Simulation summary

DFT (PBE) predicts that a neutral H interstitial in Ba3Zr2O7 (I4/mmm) (24-atom cell) (remark: doubtful: the moment doesn't fit the electron count, so bands are partly filled on this k-mesh) has a net spin magnetization integrated over the cell of 0.556 μ_B and a max. atomic spin moment ms of 0.019 μ_B.

DFT (PBE) gives MgCd2O3(11-20) (P3m1) (slab thickness = 5.2 Å) a VBM depth below vacuum of 5.43 eV.

DFT (r2SCAN) gives ordered Ca0.75Sr0.25(111) (Pm-3m) (slab thickness = 12.9 Å) a work function φ of 2.96 eV.

GFN1-xTB (tight binding) gives ordered Sn0.25Si0.75 (Fmm2) a θD from the mean sound velocity of 311.3 K.